{"formula": "Cd5 Se6 Sr1", "sg": "No. 12", "xc": "optB88-vdW", "remark": "doubtful: it includes the strain energy of another functional's geometry", "E_f [eV/atom]": -0.78}
{"formula": "ordered InAs0.25P0.75", "sg": "No. 221", "case": "uniaxially strained by -2% along [110]", "xc": "PET-OMat-S (machine-learned potential)", "strain energy per atom [meV per atom]": 2.012, "tension-positive uniaxial stress [GPa]": -1.495}
{"formula": "Cd1 Hg1 Mg1 Te3", "sg": "No. 44", "xc": "PET-MAD-S 1.6 (machine-learned potential)", "atomic volume [Å3/atom]": 34.8}
{"formula": "Ag5 Sr1 Zn1", "sg": "No. 119", "xc": "HSE12s", "density of states within about 0.2 eV of the Fermi energy [states/eV per atom]": 0.379}
{"formula": "In1 N6 Sc2 Y3", "sg": "No. 123", "xc": "r2SCAN+SOC", "atomic volume [Å3/atom]": 13.3}
{"formula": "ordered Mg0.2Zn0.8Se0.6Te0.4", "sg": "No. 160", "case": "(0001) in-plane biaxial strain of -1%", "xc": "PET-OMat-S (machine-learned potential)", "strain energy per atom [meV per atom]": 1.594, "mean in-plane normal stress in the tension-positive convention [GPa]": -0.964}
{"formula": "ordered RbKSe0.5S0.5", "sg": "No. 31", "xc": "HSE12s", "bulk modulus K [GPa]": 19}
{"formula": "PtCu3", "sg": "Pm-3m", "case": "+1% uniaxial strain along [110]", "xc": "r²SCAN", "mass density [g/cm^3]": 12.78, "mean nearest-neighbour distance [Å]": 2.602, "min. Cu–1NN distance [Å]": 2.602, "maximum distance from Cu to its first-shell neighbors [Å]": 2.631, "average transverse strain [%]": -0.345}